- threefold vacancy beside Al in HfO2, 4 nm on 3 nm of SiO2: DFT-HSE06 binding energy E$_b$ 1.31 eV